Simulation summary

Zr3AlC2 MAX phase [P63/mmc], Ti substituting for Al, 1 in 6 by PBEsol+DMFT -> largest lasting moment of a d shell in the paramagnet 0.315 μB, largest instantaneous moment of a d shell 1.709 μB
La4CuO7 [C2/m] by PBEsol+DMFT -> largest lasting moment of a d shell in the paramagnet 0.097 μB, largest instantaneous moment of a d shell 0.745 μB
Ti4Ir2Co4NiPtAl4 [I-42m] by PBEsol+DMFT -> largest lasting moment of a d shell in the paramagnet 0.758 μB, largest instantaneous moment of a d shell 1.561 μB, mass enhancement of the quasiparticles 2.091
Ag2B2MnO6 [R-3] by PBEsol+DMFT -> largest lasting moment of a d shell in the paramagnet 2.980 μB, largest instantaneous moment of a d shell 3.160 μB
Tl2Fe3S4 [C2/m] by PBEsol+DMFT -> largest lasting moment of a d shell in the paramagnet 0.991 μB, largest instantaneous moment of a d shell 2.043 μB
MnFeS3 [P2_1/m], (0 1 0) surface plane, t_film = 11.3 Å by PBEsol+DMFT -> largest lasting moment of a d shell in the paramagnet 2.540 μB, largest instantaneous moment of a d shell 2.937 μB
MgPdF4 [Cmmm] by PBEsol+DMFT -> largest lasting moment of a d shell in the paramagnet 1.856 μB, largest instantaneous moment of a d shell 1.892 μB
V3Cr5C4O4 [Cm] by PBEsol+DMFT -> largest lasting moment of a d shell in the paramagnet 1.356 μB, largest instantaneous moment of a d shell 2.308 μB, mass enhancement of the quasiparticles 1.873